Calculated properties

1. rhombohedral SrCN2(01-12)/orthorhombic Sb2Se3(100) stack, coincidence cell 2: r2SCAN+rVV10 work of separation 0.264 J/m², shortest distance across 2.43 Å, interface dipole -0.809 eV
2. Pnma NdScO3(001) on Amm2 BaTiO3(010): r2SCAN+rVV10 with HSE06 band edges (remark: 4f levels left out) valence offset (film less substrate) 0.305 eV, conduction offset (film less substrate) 2.91 eV
3. TaN(11-20) [P-6m2]/rhombohedral ZnGeO3(0001): r2SCAN+rVV10 with HSE06 band edges (remark: this method failed a lab check: a barrier's change between two metals on one substrate) electron barrier 0.0857 eV, hole barrier 4.38 eV
4. SnSe2/PtS2 bilayer: HSE06 with r2SCAN's spin-orbit shift calculated lower sheet's gap 2.62 eV, calculated upper sheet's gap 1.45 eV
5. cubic SrO(100)/rhombohedral KLaO2(10-14) stack: r2SCAN+rVV10 work of separation 1.40 J/m², shortest distance across 2.48 Å, interface dipole 0.214 eV
6. Ga2GeSe (space group I-42d): hybrid DFT (HSE06) calculated band gap 1.28 eV
7. orthorhombic YCuS2(100)/tetragonal AlGaAs2(001) [zincblende (100)] stack: r2SCAN+rVV10 work of separation 0.686 J/m², shortest distance across 2.48 Å, interface dipole -0.119 eV
8. Ti2AlC contact on CdSe(000-1): DFT (r2SCAN) interface energy -0.668 J/m²